When the (100) face of Al2 As2 Ga1 P1 in Immm, no. 71 (5.4 Å thick) is calculated with DFT (LDA) (remark: doubtful: it includes the strain energy of another functional's geometry), the surface energy is 1.06 J/m2.
We ran DFT-PBEsol on HfFe4Ni in F-43m and found that its bulk modulus is 191 GPa.
When Bi substituting for Mg in MgTe in R-3m (1 in 14) is calculated with HSE06+D3(BJ), the theoretical widest gap near the Fermi level is 0.850 eV, the theoretical gap between filled and empty levels is 0.850 eV, the net spin moment of the cell is 1 μB and the largest spin moment on one atom is 0.359 μB. When undoped MgTe (phase not stated) is measured, the band gap is 3.6 eV.
We ran SevenNet-l3i5 (machine-learned potential) on Al5 As4 Ga1 P2 in C2, no. 5 and found that its shear modulus (Hill average) is 26.50 GPa, its Young's modulus (Hill average) is 71.59 GPa, its highest zone-centre vibration of the computed cell is 282.0 cm⁻¹, its energy of mixing from Al3PAs2 and Ga3PAs2 in the Immm structure is -4.741 meV/atom, its Poisson's ratio (Hill average) is 0.350 and its longitudinal speed of sound in a polycrystal is 5.128 km/s.
We ran DFT-PBEsol on a (001) film of YAl (about 11 Å thick, with Si for the outermost Al) and found that its work function is 3.04 eV.
We ran SOGGA on Te_Cl (2-fold site) in a sheet of PuCl₃ (plutonium trichloride) (1 in every 24 substituted) and found that its work function is 5.34 eV.
When Li3 O4 Ru1 in P2/c, no. 13 is calculated with DFT-HSE06, the lattice constant a is 5.099 Å, the lattice constant b is 5.842 Å and the lattice constant c is 5.071 Å.
We ran DFT-PBEsol on neutral Nᵢ in vanadium aluminum carbide MAX phase in P6₃/mmc, no. 194 (32-atom cell, μ_i = μ_i(pure element)) (remark: doubtful: two programs disagree under PBEsol) and found that its formation energy is -0.67 eV.
We ran DFT-PBEsol on As1 Cr1 Te1 in Pca2₁, no. 29 and found that its lowest optical phonon at the zone centre (negative if imaginary) is 81.35 cm⁻¹.
When Br_S (site 3 of 3) in ordered InSbS₁.₅Te₁.₅ in R3m, no. 160 (1 in every 12 substituted) is calculated with TM (remark: doubtful: it includes the strain energy of another functional's geometry), the substitution energy is 0.06 eV.
We ran DFT-r2SCAN on Ca4Ag2InGa in R-3m and found that its lattice constant a is 5.259 Å and its lattice constant c is 25.76 Å.
When Fe substituting for Co in Ru3CoAl4 in P4/mmm (1 in 4) is calculated with MACE-MPA-0 (machine-learned potential), the substitution energy is 0.54 eV.
We ran v2-sregTM on the (100) face of Cu2 Si2 Yb1 in I4/mmm, no. 139 (7.8 Å thick) and found that its density of states within about 0.2 eV of the Fermi level is 0.352 states/eV per atom.
When the (110) face of CrB-type YGe (3.9 Å thick) is calculated with optB88-vdW, the density of states within about 0.2 eV of the Fermi level is 1.138 states/eV per atom.
We ran DFT-PBEsol on the (112̄0) face of As1 C2 Si1 Ti4 in P6̄m2, no. 187 (7.7 Å thick) and found that its surface energy is 2.40 J/m2.
When Ge1 Pb3 Te12 in I4/mmm, no. 139 is calculated with PET-MAD-S 1.6 (machine-learned potential), the bulk modulus is 42 GPa.